- orthorhombic Al2STe2 in Imm2: SCAN+rVV10 cell volume per atom 28.8 Å³/atom
- tetragonal BSi2P in I-42d, pressurized to 8 GPa: vdW-DF3-opt1 lowest q = 0 optical phonon frequency ν_opt (minus sign if imaginary) 190.5 cm^-1
- trigonal TiSnTe4 in P3m1, ε_biax = +0.75% in the (0001) plane: r2SCAN+rVV10 out-of-plane strain ε_⊥ for the (0001) orientation -1.013 %
- orthorhombic Ta3W5 in Cmmm: r²SCAN a-axis length 6.423 Å, lattice constant b 9.067 Å, unit cell dimension c 4.541 Å, density ρ 18.36 g/cm³, mean nearest-neighbour distance 2.772 Å
- orthorhombic Nb4CN3 in Cmm2: GGA-PBEsol θ_D^el 739.5 K
- rhombohedral ZrSe2 in R-3m, pressurized to 4 GPa: rev-vdW-DF2 cell volume per atom 23.6 Å³/atom
- cubic Ti3TaN in Pm-3m: SCAN (remark: doubtful: it includes the strain energy of another functional's geometry) formation energy per atom -0.82 eV atom⁻¹
- trigonal Cu3Ir4Ge2 in P-3m1, constrained to the Cu3Co4Ge2 lattice: MACE-MPA-0 (machine-learned potential) (remark: without LO-TO splitting) highest optical phonon frequency at Γ 306 cm^-1
- monoclinic CoPt3 in C2/m, ε_biax = +2.4% in the (001) plane: HSE lowest q = 0 optical phonon frequency ν_opt (minus sign if imaginary) 78.15 cm^-1
- orthorhombic WRu2Cu in Ama2: GGA-PBEsol intrinsic resistivity at 300 K 29.6 micro-ohm cm
- orthorhombic BaCu in Cmcm, constrained to the BaZn lattice: r2SCAN+SOC density of states within about 0.2 eV of the Fermi energy 0.960 states/eV per atom, ⟨v_F⟩ 3.453 10⁵ m/s
- HfTiRh2As2 in P-4m2: GGA-PBEsol cell volume per atom 17.3 Å³/atom
- tetragonal Na2HfBrI5 in I4mm: r²SCAN relative permittivity ε_r (electronic contribution, averaged over directions) 3.222, long-wavelength index of refraction (isotropic average) 1.795, n_e − n_o -0.058
- Mg6GaSn in Amm2: r2SCAN+SOC density of states within about 0.2 eV of the Fermi energy 0.311 states/eV per atom
- tetragonal Li3BiS4 in I-42m: HSE bulk modulus B 30 GPa
- orthorhombic ordered K0.5Rb0.5AgO2 in Amm2: r2SCAN+D4 cell volume per atom 19.5 Å³/atom
- trigonal ordered Zn0.75Cd0.25At2 in P-3m1: r2SCAN+D3(BJ) formation energy per atom -0.66 eV atom⁻¹
- trigonal ordered ZrS0.5Se0.5Te in P3m1: HSE (remark: doubtful: it includes the strain energy of another functional's geometry) formation energy per atom -1.34 eV atom⁻¹
- orthorhombic ordered Cd0.25Mg0.75Se in Pmm2: GGA-PBEsol (remark: without LO-TO splitting) highest optical phonon frequency at Γ 306 cm^-1
- monoclinic Ag2TiS3 in Cc: r²SCAN (remark: doubtful) average electron effective mass 1.65 m_0
- rhombohedral HfSeH2 in R-3m, ε_biax = -1% in the (0001) plane: rev-vdW-DF2 elastic strain energy 2.102 meV/atom, mean in-plane normal stress in the tension-positive convention -2.615 GPa
- rhombohedral Mg3Ga2O6 in R3m, -2.4% equibiaxial strain in (0001), other strain components zero: GGA-PBEsol calculated E_gap 2.93 eV
- tetragonal MgBeGe2As4 in I-4: r²SCAN hole conductivity effective mass (directional harmonic mean) 0.213 m_0
- monoclinic Sr2Ca4TeSe5 in C2: vdW-DF-C09 cell volume per atom 27.9 Å³/atom
- tetragonal SrGaN in P4/nmm, -1% [100] uniaxial strain: mBEEF cell volume per atom 19.1 Å³/atom
- monoclinic PS2 in C2/m: HSE06+D3(BJ) cell volume per atom 18.9 Å³/atom
- trigonal Cd3Zn3SeTe5 in P3m1, +2% [0001] uniaxial strain: GGA-PBEsol calculated E_g (direct) 0.173 eV
- trigonal Zr3S2Se4 in P-3m1, ε_biax = -2% in the (0001) plane: rVV10 lowest q = 0 optical phonon frequency ν_opt (minus sign if imaginary) 22.16 cm^-1
- rhombohedral MgBiO3 in R-3, ε_biax = +1% in the (10-10) plane: MACE-MPA-0 (machine-learned potential) (remark: without LO-TO splitting) highest optical phonon frequency at Γ 523 cm^-1
- tetragonal YCoNiB2 in I-4m2: GGA-PBEsol density of states within about 0.2 eV of the Fermi energy 0.475 states/eV per atom, polycrystalline shear modulus in the Voigt-Reuss-Hill approximation 114.0 GPa, E_VRH 273.4 GPa, elastic tensor component C11 338.4 GPa, elastic tensor component C12 123.1 GPa, elastic tensor component C13 94.18 GPa
- hexagonal Hf4O2AsTe in P-6m2: SevenNet-l3i5 (machine-learned potential) (remark: doubtful: it relaxed to a cell whose proportions differ from the given one's by over 8%) elastic tensor component C44 37.64 GPa, Poisson's ratio (Hill) 0.379, longitudinal sound speed in the polycrystalline material 4.148 km/s, transverse acoustic velocity v_T in polycrystalline form 1.830 km/s, θ_D^el 242.8 K
- Ca3MoO6 in R-3: GGA-PBEsol bulk modulus B 116 GPa